compound; case; method; remark; entropy change on sublimation at 298 K and 1 bar [J/(mol K)]
the sublimation 1/3 Sn3(Me)6S3(s) → SnC2H6S(g); molecular crystal, space group P43212, 4 formula units per primitive cell; rev-vdW-DF2; "this method missed its lab check on differences between like compounds; probably too high, as the crystal has no thermal expansion or disorder"; 200
solid Mo(C5H5)(allyl)(CO)2; molecular crystal, space group P21/c, 8 formula units per primitive cell, hypothetical packing copied from the Cr analogue, an ordered model of a disordered crystal; rev-vdW-DF2; "this method missed its lab check on differences between like compounds; probably too high, as the crystal has no thermal expansion or disorder"; 199
sublimation Hf2(C6H15NSi)2(NMe2)4(s) → Hf2(C6H15NSi)2(NMe2)4(g) (C6H15NSi has SMILES CC[Si]([N-2])(CC)CC); molecular crystal, SG P21/c, 2 f.u./primitive cell, hypothetical packing modeled on the Ti analog; rev-vdW-DF2; "this method missed its lab check on differences between like compounds; probably too high, as the crystal has no thermal expansion or disorder"; 293
solid Gd(thd)3(bipy); molecular crystal, SG P-1, 2 f.u./primitive cell, hypothetical packing modeled on the Dy analog; rev-vdW-DF2; "this method missed its lab check on differences between like compounds; probably too high, as the crystal has no thermal expansion or disorder"; 346
sublimation Bi2(Et)4(s) → Bi2(Et)4(g); P21/c phase, molecular solid, 2 formula units in each primitive cell; rev-vdW-DF2; "this method missed its lab check on differences between like compounds; probably too high, as the crystal has no thermal expansion or disorder"; 243